First-principles data

We ran HSE06 hybrid DFT on As-site Se (Se<sub>As</sub>) in ZB gallium arsenide (q = +1) and found that its onsite force constant Φ<sub>ii</sub> of the selenium atom along any direction is 7.7 eV/Å².